CoPdGe (Cmcm) by PBEsol -> bulk modulus 184 GPa
CrB-type NbB (Cmcm) by r2SCAN -> bulk modulus 273 GPa